HfTiCu2Ge2 (Cmcm)
functional: r2SCAN meta-GGA
electronic DOS in a window of about ±0.4 eV centered on the Fermi energy: 0.339 states/eV per atom

ordered ZrSe1.5Te0.5 (P-3m1)
functional: DFT (PBE)
electronic DOS in a window of about ±0.4 eV centered on the Fermi energy: 0.229 states/eV per atom

InWN2 (P63/mmc)
functional: DFT-LDA
remark: doubtful
electronic DOS in a window of about ±0.4 eV centered on the Fermi energy: 0.423 states/eV per atom

Zr3Al3C5 (P63/mmc), (0001)-plane biaxial strain: +2%, cell clamped out of plane
functional: r2SCAN meta-GGA
electronic DOS in a window of about ±0.4 eV centered on the Fermi energy: 0.090 states/eV per atom
strain energy: 15.95 meV/atom
mean in-plane normal stress in the tension-positive convention: 9.994 GPa

Hf3Ti2Ga3 (P63/mcm), -1.2% biaxial strain in the (0001) plane
functional: revPBE
remark: doubtful: the average over energy may be far from the value at the Fermi level itself, and can even change the other way
electronic DOS in a window of about ±0.4 eV centered on the Fermi energy: 0.825 states/eV per atom

CoFe (Fd-3m)
functional: r2SCAN+rVV10
electronic DOS in a window of about ±0.4 eV centered on the Fermi energy: 0.805 states/eV per atom
electron spin polarization in an energy window around E_F: -69.78 %
largest atomic spin magnetic moment: 2.878 μB
expt.: CoFe (Pm-3m): ordered moment = 2.9 μB (for Fe)

PbVCSn (P3m1)
functional: DFT-LDA
electronic DOS in a window of about ±0.4 eV centered on the Fermi energy: 0.661 states/eV per atom

Pt2Al9 (P21/c), +1.5% biaxial strain in the (001) plane
functional: DFT (PBE)
electronic DOS in a window of about ±0.4 eV centered on the Fermi energy: 0.283 states/eV per atom